NiO (space group R-3m), +3% biaxial strain in the (0001) plane / AM05 / largest on-site spin moment: 1.274 Bohr magnetons; vs observed: unstrained NiO (rhombohedral, R-3m): ordered moment = 2 μB (for Ni, neutron diffraction)
zincblende AlP / DFT (PBEsol) / bulk modulus B_0: 87 GPa; vs observed: bulk modulus = 95 GPa